{"formula": "TiN(111) covered by a complete O layer continuing the N sublattice, with H on one third of the O atoms", "case": "tetrakis(dimethylamido)hafnium adsorbed on a full inhibitor layer of 3-hexyne (bound by hexyne + H* → C6H11*; 3.1 per nm²), less one molecule per cell,, at a gas pressure of 10 Pa, in a 1.62 nm² simulation cell", "xc": "transition-state theory on r²SCAN+rVV10", "remark": "not checked against measurements; with estimated vibrations", "log10 of the equilibrium fractional coverage by the intact molecule, ignoring reactions (250 °C)": -10.2}
{"formula": "amorphous SiO2 with 4.1 OH per 100 Å² of surface", "case": "tetrakis(dimethylamido)hafnium adsorbed on a full inhibitor layer of (dimethylamino)dimethyl(octyl)silane (bound by SiMe2(nOct)(NMe2) + H* → SiC10H23* + C2H7N; 2.8 per nm²), less one molecule per cell,, at a gas pressure of 10 Pa, in a 1.45 nm² simulation cell", "xc": "transition-state theory on r²SCAN+rVV10", "remark": "not checked against measurements; a better pose may have been missed; one patch of a glass that a learned potential made; the reference layer relaxed to a lower form; the slab has a lower form; with estimated vibrations", "log10 of the equilibrium fractional coverage by the intact molecule, ignoring reactions (250 °C)": -7.8}